Calculated properties

compound  space group  case  theory  remark  result
Si (silicon)  -  substitutional Ti (TiSi), charge -1, spin 1/2, about D2d symmetry, nucleus: Ti with 4 Si at 2.50 Å, part of the defect and with the most spin  DD-PBE0 on HSE06 geometries  sensitive to the k-mesh  net spin on the atom (in its Voronoi cell) 0.636 electrons
gas-phase reaction MoH2Cp2 + Si(NH2)3 → MoHCp2 + SiH(NH2)3  -  second reactant: a molecular model of a K centre, which is a threefold Si with an unpaired electron; surface modeled: silicon nitride  ωB97M-V//ωB97X-D3(BJ)  not checked against measurements  reaction enthalpy at 298 K -127.4 kJ/mol; Gibbs energy of reaction at 100 °C and 1 bar -127.8 kJ/mol; Gibbs energy of reaction at 200 °C and 1 bar -127.8 kJ/mol; Gibbs energy of reaction at 300 °C and 1 bar -127.7 kJ/mol; Gibbs energy of reaction at 400 °C and 1 bar -127.7 kJ/mol
pristine Cu(111)  -  reaction [C5H7O2]* + Ta(NMe2)5 → NMe2* + [C5H7O2]Ta(NMe2)4* (Ta(NMe2)5 = pentakis(dimethylamido)tantalum) at a full inhibitor layer of acetylacetone (enol) (bound by Hacac → C5H7O2* + ½ H2; 2.7 per nm²), less one molecule per cell,, 1.48 nm² surface unit cell, gas-phase pressure of 10 Pa  transition-state theory on rev-vdW-DF2//r2SCAN+rVV10  not checked against measurements; a product has no bond to the surface, and might desorb; from a constrained structure, not a true saddle; with estimated vibrations  log10 of the net rate per site in s⁻¹, ignoring competing reactions (150 °C) -2.4; log10 of the net rate per site in s⁻¹, ignoring competing reactions (250 °C) -2.3; log10 of the net rate per site in s⁻¹, ignoring competing reactions (350 °C) -2.2
monoclinic Hf0.5Zr0.5O2 of space group P21/c doped with La (12.5% of cation sites) and Ti (6.25% of cation sites), compensated by vacancies on 3.12% of O sites  -  cell and ions relaxed to zero stress, single Hf13Zr13La4Ti2O62 SQS cell  GGA-PBEsol  not checked against measurements  calculated band gap (counting any defect levels) 2.94 eV
gaseous BF2Cl  -  name: chlorodifluoroborane  r2SCAN-D4//ωB97X-D3(BJ)  not checked against measurements; the ion is at best metastable  adiabatic electron affinity -0.01 eV; anion vertical detachment energy 1.66 eV
hexagonal Mg2Ni  P6222, hexagonal  structure optimized with r2SCAN  GGA-PBEsol  -  mean Fermi velocity 5.02 ×10⁵ m/s
amorphous InGaZnO4 (a-InGaZnO4)  -  O atom (neighbours Ga at 1.87 Å (which has 4 O), In at 2.07 Å (5 O), In at 2.13 Å (4 O); 3.26 Å from the defect) at an O vacancy (charge 0; the missing O was bonded to 2 In and 1 Ga; nearest metals In at 1.9 Å, In at 1.9 Å, Ga at 3.0 Å, In at 3.1 Å and Ga at 3.5 Å)  LAK on r2SCAN geometries  such values missed their lab check; a learned potential made the glass  quadrupole coupling C_Q of ¹⁷O 3.89 MHz; field-gradient asymmetry η 0.56
amorphous SiO2 with 4.1 OH per nm²  -  reaction O-H* + Ru(dmbd)(CO)3 → O-Ru(CO)3(dmbd·H)* (Ru(dmbd)(CO)3 = tricarbonyl(2,3-dimethylbutadiene)ruthenium) at a full inhibitor layer of butylphosphonic acid (bound by BuPO3H2 + OH* → PC4H10O3* + H2O; 3.4 per nm²), less one molecule per cell,, 1.45 nm² cell  r2SCAN+rVV10  an unconfirmed saddle; one patch of a glass that a learned potential made; the slab has a lower form  reacting H-C distance at the transition state 1.24 Å; reacting Ru-O distance at the transition state 3.11 Å; reacting O-H distance at the transition state 1.56 Å; reacting Ru-C distance at the transition state 2.37 Å